Computed values

We ran DFT-r2SCAN on the AlMo$_{3}$V$_{4}$(113) surface (P4/mmm, no. 123) and found that its WF is 4.39 eV.
When the (31-2) surface of Sc4TiN5 (C2/m) is calculated with DFT-r2SCAN, the WF is 2.55 eV.
When the FePd$_{5}$(151) surface (Cmmm, no. 65) is calculated with DFT-r2SCAN, the WF is 4.80 eV.
We ran DFT-r2SCAN on the Dy$_{2}$GePd(100) surface (P2$_{1}$/m, no. 11) and found that its WF is 3.14 eV.
We ran r2SCAN+rVV10 on the (010) surface of Hf3Bi2Sb (Cmcm) and found that its WF is 4.37 eV.
We ran DFT-r2SCAN on the (211) surface of Co2TiGe (Fm-3m) and found that its WF is 3.90 eV.
We ran DFT-r2SCAN on the Co$_{2}$CuFe$_{8}$(50$\bar{1}$) surface (C2/m, no. 12) and found that its WF is 3.92 eV.
We ran DFT-r2SCAN on the chi-Co$_{3}$W(20$\bar{2}$1) surface and found that its WF is 4.91 eV.
When the NbO$_{4}$Ru(201) surface (C2/m, no. 12) is calculated with DFT-r2SCAN, the WF is 4.98 eV.
When the AgTe$_{5}$(110) surface (Cmcm, no. 63) is calculated with r2SCAN+rVV10, the WF is 4.79 eV.
When the GaNiSn(100) surface (Pnma, no. 62) (nonmagnetic calculation) is calculated with DFT-r2SCAN, the WF is 4.60 eV.
We ran DFT-r2SCAN on the Fe$_{4}$Pt(215) surface (I4/mmm, no. 139) and found that its WF is 4.27 eV.
When the (211) surface of Co2CuGe2 (Pmma) is calculated with DFT-r2SCAN, the WF is 4.72 eV.
When the SiTa$_{2}$(101) surface (I4/mcm, no. 140) is calculated with DFT-r2SCAN, the WF is 3.98 eV.
When the CaGe$_{2}$Ni$_{2}$(103) surface (I4/mmm, no. 139) (nonmagnetic calculation) is calculated with DFT-r2SCAN, the WF is 3.95 eV.
We ran DFT-r2SCAN on the GaMg(100) surface (I4$_{1}$/a, no. 88) and found that its WF is 3.72 eV.
We ran r2SCAN+rVV10 on the GeSiTe$_{3}$(10$\bar{1}$2) surface (P$\bar{3}$1m, no. 162) and found that its WF is 4.84 eV.
When the (110) surface of Fe8Pt (I4/mmm) is calculated with DFT-r2SCAN, the WF is 4.85 eV.
When the (0001) surface of GdMg5Sb4 (P-3m1) is calculated with DFT-r2SCAN, the WF is 2.74 eV.
When the Ga$_{2}$Ta$_{3}$(310) surface (P4/mbm, no. 127) is calculated with DFT-r2SCAN, the WF is 4.34 eV.
When the (100) surface of Ti10OsSb5 (I422) is calculated with DFT-r2SCAN, the WF is 4.07 eV.
We ran DFT-r2SCAN on the SiZr$_{2}$(103) surface (I4/mcm, no. 140) and found that its WF is 3.59 eV.
We ran r2SCAN+rVV10 on the (20-21) surface of BaIr2In3 (P6/mmm) and found that its WF is 3.38 eV.
When the C$_{3}$Mo$_{2}$Zr$_{2}$(10$\bar{1}$7) surface (R$\bar{3}$m, no. 166) is calculated with DFT-r2SCAN, the WF is 3.78 eV.
When the (332) surface of Ti2Si (I4/mcm) is calculated with DFT-r2SCAN, the WF is 4.16 eV.
We ran DFT-r2SCAN on the Al$_{2}$B$_{2}$Fe$_{3}$(061) surface (Cmmm, no. 65) and found that its WF is 4.67 eV.
We ran DFT-r2SCAN on the S$_{2}$Sc$_{4}$Si(011) surface (Cmcm, no. 63) and found that its WF is 2.73 eV.
When the Ga$_{2}$Mn(001) surface (P$\bar{1}$, no. 2) is calculated with DFT-r2SCAN, the WF is 4.19 eV.
When the InPdTi$_{6}$(221) surface (Pm$\bar{3}$, no. 200) is calculated with DFT-r2SCAN, the WF is 3.60 eV.
When the CrB-type BV(111) surface is calculated with DFT-r2SCAN, the WF is 4.65 eV.
We ran DFT-r2SCAN on the (10-13) surface of Mg9Si5 (P63/m) and found that its WF is 3.46 eV.
When the GaIrTi$_{6}$(111) surface (Pm$\bar{3}$, no. 200) is calculated with DFT-r2SCAN, the WF is 3.58 eV.